{"compound": "Cr3SeI6Br", "space_group": "P3m1", "method": "r2SCAN+U+rVV10", "M_tot (monolayer) [μB per formula unit]": 9, "layer height h from lowest to highest nucleus [Å]": 3.21, "relaxation strain of the exfoliated layer [%]": -0.2, "layer-to-layer distance in the crystal [Å]": 6.48, "shortest interatomic distance between layers [Å]": 3.98}
{"compound": "Co21Ga2B6", "space_group": "Fm-3m", "system": "(100) surface, ending in B over 2 Ga", "method": "DFT-r2SCAN", "E_vac − E_F [eV]": 4.72}